{"compound": "orthorhombic AlAs3Ga2", "space_group": "Cmc21", "system": "-1.5% [100] uniaxial strain", "method": "HSE06", "calculated direct gap Eg,dir [eV]": 1.775, "E_strain [meV per atom]": 2.123, "σ_uniaxial (tensile > 0) [GPa]": -1.914}
{"compound": "rhombohedral Al2GeMgO6", "space_group": "R3", "method": "MACE-MPA-0 (machine-learned potential)", "volume [Å³ per atom]": 9.3}
{"compound": "tetragonal Co2KS2", "space_group": "I4/mmm", "method": "r2SCAN", "volume [Å³ per atom]": 18.5}
{"compound": "rhombohedral AlB2Ga2N5", "space_group": "R3m", "system": "under 9 GPa", "method": "LAK", "effective mass of electrons [mₑ]": 0.44}